Calculated properties

[PBEsol on r²SCAN+rVV10 geometries] vacuum-separated HfO₂ (001) slab containing 6 cation planes and constructed from the non-centrosymmetric orthorhombic structure (space group Pca2_1), polar axis c, 1×2 cell, with 2 × (OH⁻ added on the positive face and H⁺ added on the negative face), doped with 1 Ce for Hf per 52 Å² cell, dopants in the middle layers (remark: not checked against measurements; includes a lasting rearrangement of the host; sensitive to the arrangement of H; its sign can depend on which middle layer the dopants took): Δ[E_vac(+P face) − E_vac(−P face)] on doping = 0.19 eV
[PBEsol on r²SCAN+rVV10 geometries] vacuum-separated Hf₀.₅Zr₀.₅O₂ (100) slab containing 6 cation planes and constructed from the non-centrosymmetric orthorhombic structure (space group Pca2_1), polar axis c, Hf and Zr in alternate planes, 1×2 cell, bare, doped with 1 Sr for Hf and 1 O vacancy per 51 Å² cell, dopants in the middle layers (remark: not checked against measurements; its sign can depend on which middle layer the dopants took): vacuum-level step of the doped film minus that of the undoped film (each as the originally higher-level face minus the other) = -0.56 eV
[LDA on r²SCAN+rVV10 geometries] vacuum-separated HfO₂ (001) slab containing 6 cation planes and constructed from the non-centrosymmetric orthorhombic structure (space group Pca2_1), polar axis c, 1×2 cell, with 2 × (OH⁻ added on the positive face and H⁺ added on the negative face), doped with 1 Y for Hf and 1 interstitial H per 52 Å² cell, dopants in the middle layers (remark: not checked against measurements; includes a lasting rearrangement of the host; sensitive to the arrangement of H; its sign can depend on which middle layer the dopants took): Δ[E_vac(+P face) − E_vac(−P face)] on doping = -0.17 eV
[r²SCAN on r²SCAN+rVV10 geometries] vacuum-separated ZrO₂ (001) slab containing 6 cation planes and constructed from the non-centrosymmetric orthorhombic structure (space group Pca2_1), polar axis c, 1×2 cell, with 2 × (OH⁻ added on the positive face and H⁺ added on the negative face), doped with 2 N for O and 1 O vacancy per 53 Å² cell, dopants in the outermost cation layer at the polarization's positive face (remark: not checked against measurements; includes a lasting rearrangement of the host; sensitive to the arrangement of H): Δ[E_vac(+P face) − E_vac(−P face)] on doping = 0.61 eV
[r²SCAN on r²SCAN+rVV10 geometries] a free-standing (001) film of 6 cation layers cut from polar orthorhombic (Pca21) Hf0.5Zr0.5O2, polar axis c, Hf and Zr in alternate planes, 1×2 cell, with 2 × (OH⁻ added on the positive face and H⁺ added on the negative face), doped with 1 Ge for Hf per 53 Å² cell, dopants in the outermost cation layer at the polarization's negative face (remark: not checked against measurements; includes a lasting rearrangement of the host; sensitive to the arrangement of H): Δ[E_vac(+P face) − E_vac(−P face)] on doping = -1.30 eV
[LDA on r²SCAN+rVV10 geometries] vacuum-separated Hf₀.₅Zr₀.₅O₂ (001) slab containing 6 cation planes and constructed from the non-centrosymmetric orthorhombic structure (space group Pca2_1), polar axis c, Hf and Zr in alternate planes, 1×2 cell, with 2 × (OH⁻ added on the positive face and H⁺ added on the negative face), doped with 2 Y for Hf and 1 O vacancy per 53 Å² cell, dopants in the outermost cation layer at the polarization's positive face (remark: not checked against measurements; includes a lasting rearrangement of the host; sensitive to the arrangement of H): Δ[E_vac(+P face) − E_vac(−P face)] on doping = 0.07 eV
[LDA on r²SCAN+rVV10 geometries] vacuum-separated Hf₀.₅Zr₀.₅O₂ (001) slab containing 6 cation planes and constructed from the non-centrosymmetric orthorhombic structure (space group Pca2_1), polar axis c, Hf and Zr in alternate planes, 1×2 cell, with 2 × (OH⁻ added on the positive face and H⁺ added on the negative face), doped with 2 Gd for Hf and 1 O vacancy per 53 Å² cell, dopants in the outermost cation layer at the polarization's negative face (remark: not checked against measurements; sensitive to the arrangement of H): Δ[E_vac(+P face) − E_vac(−P face)] on doping = -0.45 eV
[PBEsol on r²SCAN+rVV10 geometries] vacuum-separated HfO₂ (001) slab containing 6 cation planes and constructed from the non-centrosymmetric orthorhombic structure (space group Pca2_1), polar axis c, 1×2 cell, with 2 × (OH⁻ added on the positive face and H⁺ added on the negative face), doped with 1 Nb for Hf and 1 N for O per 52 Å² cell, dopants in the outermost cation layer at the polarization's positive face (remark: not checked against measurements; includes a lasting rearrangement of the host; sensitive to the arrangement of H): Δ[E_vac(+P face) − E_vac(−P face)] on doping = -0.54 eV